Computed values

## La4AsPTe2 in No. 25, -3% (001) biaxial strain, out-of-plane dimension fixed
optB86b-vdW results
density of states within about 0.2 eV of the Fermi level: 0.350 states/eV per atom

## Pt2ZnSn4 in No. 166
OFR2 results
density of states within about 0.2 eV of the Fermi level: 0.353 states/eV per atom

## W4AuGeC2 in No. 187, at the lattice parameters of Cr4AuGeC2
PBEsol+SOC results
density of states within about 0.2 eV of the Fermi level: 0.550 states/eV per atom

## HfNbGe2 in No. 187, under 5 GPa pressure
HSE12 results
density of states within about 0.2 eV of the Fermi level: 0.347 states/eV per atom
mean Fermi velocity: 7.528 10⁵ m/s

## Al5N3PAs in No. 160, at the lattice parameters of Ga5N3PAs
GGA-PBEsol results
remark: doubtful
density of states within about 0.2 eV of the Fermi level: 0.112 states/eV per atom

## Ni2CuIn4 in No. 166
GGA-PBEsol results
density of states within about 0.2 eV of the Fermi level: 0.517 states/eV per atom
shear modulus (Hill average): 25.11 GPa
Young's modulus (Hill average): 68.96 GPa
elastic constant C11: 118.9 GPa
elastic constant C12: 77.98 GPa
elastic constant C13: 76.99 GPa

## Ca2SnPbAsP in No. 99, +3% (001) biaxial strain, out-of-plane dimension fixed
GGA-PBEsol results
density of states within about 0.2 eV of the Fermi level: 0.252 states/eV per atom
energy relative to the unstrained cell: 17.18 meV/atom
mean in-plane stress, positive in tension: 3.258 GPa

## MnCo5Ga2 in I4/mmm, -1% biaxial strain in the (110) plane
r²SCAN results
density of states within about 0.2 eV of the Fermi level: 0.321 states/eV per atom
spin polarisation near the Fermi level: 22.09 %
largest spin moment on one atom: 3.304 μB